First-principles data

Crystal & System & Functional & Remark & Result \\
\hline
the gas-phase reaction Sc(Me-amd)Cp2 → ScHCp2 + CH3NC(CH3)NCH2 & Me-amd: N,N'-dimethylacetamidinate & r²SCAN+rVV10//PBE0-D3(BJ) & not checked against measurements & reaction enthalpy at 298 K 337.8 kJ mol⁻¹ \\
the gas-phase reaction Al(CH3CH(CH2)CH3)Cl2 → AlCl2 + CH3CH(CH2)CH3 & - & ωB97M-V//PBE0-D3(BJ) & not checked against measurements & reaction enthalpy at 298 K 343.1 kJ mol⁻¹ \\
the gas-phase oxidative addition Co(CO)2(NO) + HI → CoHI(CO)2(NO) & - & PW6B95-D3(BJ)//ωB97X-D3(BJ) & the same calculation in ωB97M-V missed its lab check on transition metals' reaction enthalpies; spin-contaminated; the path may end in a higher isomer of the product & enthalpy of reaction at 298 K -56.8 kJ mol⁻¹ \\
gas-phase reaction ZrCp2Cl2 + HF → ZrCpFCl2 + CpH & - & PBE0-D3(BJ) & not checked against measurements & reaction enthalpy at 298 K -12.6 kJ mol⁻¹; reaction entropy at a temperature of 298 K and a pressure of 1 bar 54 J/(mol K) \\
gas-phase reaction Al(CH2CHCH2)(CH3)2 → AlH(CH3)2 + CH2CCH2 & - & r²SCAN-D4//PBE0-D3(BJ) & the same calculation in ωB97M-V missed its lab check & reaction enthalpy at 298 K 180.9 kJ mol⁻¹ \\
gas-phase reaction VMe4 + NH3 → VMe3(NH2) + CH4 & - & r²SCAN-D4//PBE0-D3(BJ) & not checked against measurements & reaction enthalpy at 298 K -115.7 kJ mol⁻¹ \\
gas-phase reaction Ge(Me-amd)2 + H2O → Ge(OH)(Me-amd) + HMe-amd & Me-amd: N,N'-dimethylacetamidinato & r²SCAN-D4//PBE0-D3(BJ) & not checked against measurements & reaction enthalpy at 298 K -14.8 kJ mol⁻¹ \\
gas-phase reaction Ga(NEtMe)3 → GaH(NEtMe)2 + MeN=CHMe & - & CCSD(T)//PBE0-D3(BJ) & not checked against measurements & reaction enthalpy at 298 K 89.4 kJ mol⁻¹ \\
the gas-phase oxidative addition CuI + NH3 → CuH(NH2)I & - & r²SCAN-D4//ωB97X-D3(BJ) & the same calculation in ωB97M-V missed its lab check on transition metals' reaction enthalpies; a species has a lower, rearranged form; a species is a high-lying triplet, not what would really form & enthalpy of reaction at 298 K 141.4 kJ mol⁻¹ \\
gas-phase reaction Al(C2H5)2(hfac) → Al(C2H5)(hfac) + C2H5 & hfac: hexafluoroacetylacetonate & optB88-vdW//PBE0-D3(BJ) & not checked against measurements & reaction enthalpy at 298 K 228.1 kJ mol⁻¹ \\
gas-phase reaction CH3CH2CH2CH3 → 2 C2H5 & - & ωB97M-V//PBE0-D3(BJ) in PySCF & - & reaction enthalpy at 298 K 366.8 kJ mol⁻¹ \\
the gas-phase reaction MoOF4 + Si(OOH)(OSiH3)3 → Mo(OOSi(OSiH3)3)(OH)F4 & second reactant: a molecular model of a hydroperoxide; surface modeled: silica & PBE0-D3(BJ)//ωB97X-D3(BJ) & not checked against measurements & enthalpy of reaction at 298 K 5.7 kJ mol⁻¹ \\
gas-phase reaction Al(CH3CH(CH3)O)(CH3)2 + Si(OCH3)(OSiH3)3 → Al(OSi(OSiH3)3)(CH3CH(CH3)O)(CH3) + C2H6 & second reactant: a molecular model of a methoxy group; surface modeled: silica & r²SCAN-D4//ωB97X-D3(BJ) & not checked against measurements; the new group bends back onto the metal, which a surface may not allow & enthalpy of reaction at 298 K -225.1 kJ mol⁻¹ \\
gas-phase oxidative addition WCp2 + NH3 → WH(NH2)Cp2 & - & PBE0-D3(BJ)//ωB97X-D3(BJ) & the same calculation in ωB97M-V missed its lab check on transition metals' reaction enthalpies; strong spin-orbit coupling is left out & enthalpy of reaction at 298 K -104.1 kJ mol⁻¹ \\
the gas-phase reaction SiMe3(OtBu) → SiMe3(OH) + Me2C=CH2 & - & r²SCAN-D4//PBE0-D3(BJ) & not checked against measurements & reaction enthalpy at 298 K 57.9 kJ mol⁻¹ \\
the gas-phase reaction HiPr-amd → CH3CH(CH3)NHC(CH3)NCHCH3 + CH3 & HiPr-amd: N,N'-diisopropylacetamidine & ωB97M-V//PBE0-D3(BJ) in PySCF & not checked against measurements & reaction enthalpy at 298 K 316.0 kJ mol⁻¹ \\
gas-phase ligand exchange WH2Cp2 + Al(CH3)3 → WH2(CH3)Cp + Al(CH3)2Cp & - & PW6B95-D3(BJ)//ωB97X-D3(BJ) & not checked against measurements & enthalpy of reaction at 298 K 221.9 kJ mol⁻¹ \\
the gas-phase reaction TiBr3 → TiBr2 + Br & - & PBE0-D3(BJ) & not checked against measurements & reaction enthalpy at 298 K 362.9 kJ mol⁻¹; entropy change on reaction at a temperature of 298 K and a pressure of 1 bar 132 J/(mol K) \\
gas-phase reaction SiMe3(OMe) + HF → SiMe2F(OMe) + CH4 & - & ωB97M(2)//PBE0-D3(BJ) & - & reaction enthalpy at 298 K -160.2 kJ mol⁻¹ \\
the gas-phase reaction SnBr4 + H2S → SnBr3(SH) + HBr & - & PBE0-D3(BJ) & not checked against measurements & reaction enthalpy at 298 K 32.9 kJ mol⁻¹; reaction entropy at a temperature of 298 K and a pressure of 1 bar 21 J/(mol K) \\
the gas-phase reaction NH3 + cyclo[NHSiH2NHSiH2] → NH2SiH2NHSiH2NH2 & second reactant: a molecular model of a silazane ring of two Si; surface modeled: silicon nitride & CCSD(T)//ωB97X-D3(BJ) & not checked against measurements; a structure keeps a stray imaginary mode & enthalpy of reaction at 298 K -87.1 kJ mol⁻¹ \\
gas-phase reaction Al(MeCp)Cl2 → AlHCl2 + cyclo[C(CH2)CHCHCHCH] & - & CCSD(T)//PBE0-D3(BJ) & not checked against measurements & reaction enthalpy at 298 K 190.7 kJ mol⁻¹ \\
abstraction reaction AlCl₃ + SiH₃ → AlCl₂ + SiH₃Cl in the gas phase & - & PW6B95-D3(BJ)//ωB97X-D3(BJ) & - & enthalpy of reaction at 298 K 21.7 kJ mol⁻¹ \\
gas-phase reaction Co(iPr-amd)2 → Co(iPr-amd)(CH3) + CH3CH(CH3)NC(CH3)NCHCH3 & iPr-amd: N,N'-diisopropylacetamidinate & rev-vdW-DF2//PBE0-D3(BJ) & not checked against measurements & reaction enthalpy at 298 K 227.1 kJ mol⁻¹ \\